Computed values

With DFT-r2SCAN, we obtain for SrPd₂In₂ (P4/nmm) an electrons per atom (filled shells, Pd 4d) of 9.4, a band centre from the Fermi level (filled shells, Pd 4d) of -3.02 eV, an electrons per atom (filled shells, In 5s) of 1.3, a band centre from the Fermi level (filled shells, In 5s) of -5.64 eV, an electrons per atom (filled shells, In 5p) of 2.2 and a band centre from the Fermi level (filled shells, In 5p) of -2.42 eV.
With r2SCAN+rVV10, we obtain for Ba₂Rh₃Bi₄ (Fmmm) a formation energy of -0.52 eV per atom.